Calculated properties

* Be2P2Se6 (R-3): r²SCAN+rVV10 electron density-of-states effective mass 2.47 m_0, electron effective mass in the lightest direction 0.32 m_0, CB to CB+1 separation ΔE at the CBM k-point 0.34 eV, density of states effective mass of holes m_dh 2.85 m_0, minimum eigenvalue of the hole effective-mass tensor 0.38 m_0, splitting between the top two valence bands at the VBM 0.81 eV
* MgAl2Te4 (I-42m): r²SCAN+rVV10 lowest Γ-point optical vibrational wavenumber 64 cm⁻¹, maximum phonon frequency ω_max at Γ (with NAC) 372 cm⁻¹